Simulation summary

Compound, Symmetry, Case, Theory, Remark, Result
Co3Pt4Ni2, -, "(100) slab, ~8 Å thick, indexed on the ordered crystal's axes, outermost Pt replaced by Al", PBEsol+DMFT, -, largest lasting magnetic moment of any d shell in the paramagnetic regime 1.702 Bohr magnetons; highest instantaneous on-site magnetic moment of the d electrons 1.924 Bohr magnetons
hexagonal LaCoNi, P-6m2, -, PBEsol+DMFT, -, largest lasting magnetic moment of any d shell in the paramagnetic regime 0.416 Bohr magnetons; highest instantaneous on-site magnetic moment of the d electrons 1.490 Bohr magnetons
trigonal Fe2Co3Pd3, P3m1, -, PBEsol+DMFT, -, largest lasting magnetic moment of any d shell in the paramagnetic regime 2.500 Bohr magnetons; highest instantaneous on-site magnetic moment of the d electrons 2.765 Bohr magnetons
TaNi2Te3, P21/m, -, PBEsol+DMFT, -, largest lasting magnetic moment of any d shell in the paramagnetic regime 0.125 Bohr magnetons; highest instantaneous on-site magnetic moment of the d electrons 0.991 Bohr magnetons; quasiparticle mass enhancement 1.277
trigonal MoVTe4, P-3m1, "substitutional In impurity at the vanadium site (In_V), 1 of 6 replaced", PBEsol+DMFT, -, largest lasting magnetic moment of any d shell in the paramagnetic regime 2.144 Bohr magnetons; highest instantaneous on-site magnetic moment of the d electrons 2.743 Bohr magnetons
tetragonal MnIr4, I4/m, -, PBEsol+DMFT, not the ground state, largest lasting magnetic moment of any d shell in the paramagnetic regime 2.826 Bohr magnetons; highest instantaneous on-site magnetic moment of the d electrons 3.210 Bohr magnetons
monoclinic SrCuMnTe3, P21/m, -, PBEsol+DMFT, -, largest lasting magnetic moment of any d shell in the paramagnetic regime 3.883 Bohr magnetons; highest instantaneous on-site magnetic moment of the d electrons 3.993 Bohr magnetons
MgTl2MnF6, Fm-3m, -, PBEsol+DMFT, -, largest lasting magnetic moment of any d shell in the paramagnetic regime 4.914 Bohr magnetons; highest instantaneous on-site magnetic moment of the d electrons 4.923 Bohr magnetons
monoclinic Ti2V3C4, C2/m, "substitutional W impurity at the vanadium site (W_V) (5-fold site), 1 of 9 replaced", PBEsol+DMFT, -, largest lasting magnetic moment of any d shell in the paramagnetic regime 0.115 Bohr magnetons; highest instantaneous on-site magnetic moment of the d electrons 1.741 Bohr magnetons
tetragonal Ti2FeRh2CuAl2, P-4m2, -, PBEsol+DMFT, -, largest lasting magnetic moment of any d shell in the paramagnetic regime 0.410 Bohr magnetons; highest instantaneous on-site magnetic moment of the d electrons 1.726 Bohr magnetons
tetragonal LaCoGeN(100), P4/nmm, 7.6 Å slab, PBEsol+DMFT, -, largest lasting magnetic moment of any d shell in the paramagnetic regime 0.515 Bohr magnetons; highest instantaneous on-site magnetic moment of the d electrons 1.443 Bohr magnetons; quasiparticle mass enhancement 1.679
CoPt, P-3m1, "(10-10) surface, 6.9 Å film", PBEsol+DMFT, "doubtful: the cells may differ in a second way, such as a distortion that only some of them made, so their differences needn't come from the stated change", largest lasting magnetic moment of any d shell in the paramagnetic regime 1.602 Bohr magnetons; highest instantaneous on-site magnetic moment of the d electrons 1.909 Bohr magnetons; quasiparticle mass enhancement 3.159
orthorhombic MnTe2 (manganese ditelluride), Cmcm, "substitutional Nb impurity at the Mn site (NbMn), 1 of 8 replaced", PBEsol+DMFT, -, largest lasting magnetic moment of any d shell in the paramagnetic regime 3.326 Bohr magnetons; highest instantaneous on-site magnetic moment of the d electrons 3.517 Bohr magnetons
hexagonal Zr3Rh2AuAl3, P-62m, "neutral Au-on-Zr antisite defect (AuZr), calculated in a cell of 27 atoms", PBEsol+DMFT, -, largest lasting magnetic moment of any d shell in the paramagnetic regime 0.053 Bohr magnetons; highest instantaneous on-site magnetic moment of the d electrons 1.222 Bohr magnetons
cubic Sc2IrCo, Fm-3m, "neutral Co-site vacancy (VCo), calculated in a cell of 32 atoms", PBEsol+DMFT, -, largest lasting magnetic moment of any d shell in the paramagnetic regime 0.444 Bohr magnetons; highest instantaneous on-site magnetic moment of the d electrons 1.473 Bohr magnetons
tetragonal Nb4CrN5(100), I4/m, 3.4 Å slab, PBEsol+DMFT, -, largest lasting magnetic moment of any d shell in the paramagnetic regime 3.610 Bohr magnetons; highest instantaneous on-site magnetic moment of the d electrons 3.763 Bohr magnetons
ZrTaCoSi2, I-4m2, "Zn substituting for Co, 1 in 5", PBEsol+DMFT, -, largest lasting magnetic moment of any d shell in the paramagnetic regime 0.600 Bohr magnetons; highest instantaneous on-site magnetic moment of the d electrons 1.522 Bohr magnetons
tetragonal YRhPO, P4/nmm, -, PBEsol+DMFT, -, largest lasting magnetic moment of any d shell in the paramagnetic regime 0.124 Bohr magnetons; highest instantaneous on-site magnetic moment of the d electrons 1.205 Bohr magnetons; quasiparticle mass enhancement 1.108
orthorhombic Hf2Fe2Ir4Co3NiGa4, Fmm2, -, PBEsol+DMFT, -, largest lasting magnetic moment of any d shell in the paramagnetic regime 2.459 Bohr magnetons; highest instantaneous on-site magnetic moment of the d electrons 2.695 Bohr magnetons
orthorhombic FeGaGe(010), Fddd, 6.4 Å slab, PBEsol+DMFT, -, largest lasting magnetic moment of any d shell in the paramagnetic regime 1.529 Bohr magnetons; highest instantaneous on-site magnetic moment of the d electrons 2.153 Bohr magnetons; quasiparticle mass enhancement 3.134
paramelaconite (Cu4O3), -, "substitutional Cd impurity at the Cu site (CdCu) (4-fold site), 1 of 16 replaced", PBEsol+DMFT, -, largest lasting magnetic moment of any d shell in the paramagnetic regime 0.847 Bohr magnetons; highest instantaneous on-site magnetic moment of the d electrons 0.948 Bohr magnetons
orthorhombic TaV2WTe8, Imm2, -, PBEsol+DMFT, -, largest lasting magnetic moment of any d shell in the paramagnetic regime 0.809 Bohr magnetons; highest instantaneous on-site magnetic moment of the d electrons 2.031 Bohr magnetons; quasiparticle mass enhancement 1.584
tetragonal YFeGe, I4/mmm, -, PBEsol+DMFT, -, largest lasting magnetic moment of any d shell in the paramagnetic regime 0.443 Bohr magnetons; highest instantaneous on-site magnetic moment of the d electrons 1.793 Bohr magnetons; quasiparticle mass enhancement 1.566
ZnMn3O7, R-3, -, PBEsol+DMFT, not the ground state, largest lasting magnetic moment of any d shell in the paramagnetic regime 2.932 Bohr magnetons; highest instantaneous on-site magnetic moment of the d electrons 3.135 Bohr magnetons